Calculated properties

According to HISS, a V_O–Cl complex near the a-Al<sub>2</sub>O<sub>3</sub>/bixbyite In<sub>2</sub>O<sub>3</sub>(001) interface (in the bixbyite In<sub>2</sub>O<sub>3</sub> region, d = 7.3 Å from interface 1) (remark: one site in one model; not checked against measurements) has a binding energy E<sub>b</sub> referenced to an isolated Cl atom, positive for a bound state, with the defect charge unchanged at +1 of 3.10 eV, a Cl binding energy E<sub>b</sub> (vs. free atom, E<sub>F</sub> at the bixbyite In<sub>2</sub>O<sub>3</sub> VBM, positive = bound) of -0.25 eV, a Cl binding energy relative to the gas-phase atom (positive when bound, E<sub>F</sub> midway between the VBM and CBM of bixbyite In<sub>2</sub>O<sub>3</sub>) of 1.52 eV and a binding energy relative to an isolated Cl atom with the Fermi level at the conduction band minimum of bixbyite In<sub>2</sub>O<sub>3</sub> (positive = bound) of 2.93 eV.

According to HISS, V_O–Cl complex near the a-Al<sub>2</sub>O<sub>3</sub>/a-InGaZnO<sub>4</sub> interface (distance from interface 1 into the amorphous InGaZnO<sub>4</sub>: 2.4 Å) (remark: one site in one model; not checked against measurements) has a binding energy E<sub>b</sub> referenced to an isolated Cl atom, positive for a bound state, with the defect charge unchanged at +1 of 4.15 eV and a binding energy of Cl relative to a free Cl atom (positive if bound), Fermi level at the CBM of amorphous InGaZnO<sub>4</sub> of 3.53 eV.

According to HISS, an O vacancy with added Cl near the interface of amorphous HfO2 on amorphous In2O3 (2.0 Å into the amorphous HfO2 from interface 1) (remark: one site in one model; a lower structure may be missing; not checked against measurements) has a binding energy E<sub>b</sub> referenced to an isolated Cl atom, positive for a bound state, with the defect charge unchanged at +2 of 0.57 eV and a binding energy of Cl relative to a free Cl atom (positive if bound), Fermi level at the CBM of amorphous In<sub>2</sub>O<sub>3</sub> of 2.11 eV.

According to HISS, a Si dangling bond (backed by two Ge and one Si) with added Cl near the interface of HfO2/SiO2 on Si0.75Ge0.25(001) strained to Si (d = 0.6 Å from interface 4 into Si<sub>0.75</sub>Ge<sub>0.25</sub>, lower Si<sub>0.75</sub>Ge<sub>0.25</sub>(001)/SiO<sub>2</sub> interface) (remark: one site in one model; the site was built around H, so may be tight; a lower structure may be missing; not checked against measurements) has a binding energy E<sub>b</sub> referenced to an isolated Cl atom, positive for a bound state, with the defect charge unchanged at 0 of 3.09 eV, an energy cost of removing the bound Cl as a free atom with the Fermi energy at the valence band edge E<sub>v</sub> of Si<sub>0.75</sub>Ge<sub>0.25</sub> of 3.09 eV, an E<sub>b</sub> vs. free Cl atom (E<sub>F</sub> = E<sub>v</sub> + E<sub>g</sub>/2 in Si<sub>0.75</sub>Ge<sub>0.25</sub>, > 0 if bound) of 3.09 eV and a Cl binding energy E<sub>b</sub> (free-atom reference, positive if bound, E<sub>F</sub> at the Si<sub>0.75</sub>Ge<sub>0.25</sub> CBM) of 2.72 eV.